## discandium carbide in P-3m1, #164, biaxially strained by +0.5% in the (0001) plane
HSE06 results
calculated band gap E_g: 0.00 eV

## ordered Mg0.8Zn0.2O in I4/mmm, #139, at 6 GPa
PBEsol+D3(BJ) results
calculated band gap E_g: 3.04 eV

## InAl3As2Sb2 in R3m
LDA results
calculated band gap E_g: 0.48 eV

## indium oxide in Pbcn, #60, biaxially strained by +4.5% in the (001) plane
PBE0 results
calculated band gap E_g: 2.62 eV
expt.: unstrained In2O3 (phase not stated): optical gap = 3.7 eV (direct)